Simulation summary

WC predicts that CoRh2Pt [I-4m2] has a near-Fermi-level density of states (DOS, window half-width ≈ 0.2 eV) of 1.437 states/eV per atom, a ⟨v_F⟩ of 2.986 10⁵ m/s, a spin polarization P close to the Fermi level of -18.03 % and a largest single-site spin moment (m_max) of 1.848 μ_B. hybrid DFT (HSE06) predicts that niobium monophosphide [R3m] (on the lattice of ZrP) has a near-Fermi-level density of states (DOS, window half-width ≈ 0.2 eV) of 0.808 states/eV per atom and a ⟨v_F⟩ of 4.090 10⁵ m/s. BEEF-vdW predicts that YCo2Ge2 [I4/mmm] (+3% biaxial strain in the (001) plane) has a near-Fermi-level density of states (DOS, window half-width ≈ 0.2 eV) of 0.968 states/eV per atom, a total energy per atom referenced to zero strain of 15.73 meV per atom and an average in-plane normal stress (+ tensile, − compressive) of 5.054 GPa. TM gives Ba2IrPdO6 [Fm-3m] (remark: not the ground state) a near-Fermi-level density of states (DOS, window half-width ≈ 0.2 eV) of 1.328 states/eV per atom. MS-B86bl predicts that CrB-type YGe [Cmcm] (-3.6% uniaxial strain along [100]) has a near-Fermi-level density of states (DOS, window half-width ≈ 0.2 eV) of 0.548 states/eV per atom, a ⟨v_F⟩ of 4.335 10⁵ m/s and a uniaxial stress (tension positive) of -4.032 GPa. DFT (LDA) predicts that ZrWMo [I4mm] has a near-Fermi-level density of states (DOS, window half-width ≈ 0.2 eV) of 0.694 states/eV per atom and a ⟨v_F⟩ of 5.023 10⁵ m/s. r2SCAN+SOC gives CaLi2 [Fd-3m] (on the lattice of CaAl2) a near-Fermi-level density of states (DOS, window half-width ≈ 0.2 eV) of 0.739 states/eV per atom. HSEsol gives MnAl [P4/mmm] a near-Fermi-level density of states (DOS, window half-width ≈ 0.2 eV) of 0.319 states/eV per atom, a spin polarization P close to the Fermi level of -52.32 % and a largest single-site spin moment (m_max) of 3.831 μ_B. As measured, MnAl (τ, P4/mmm) has an ordered moment of 1.94 μB (for Mn).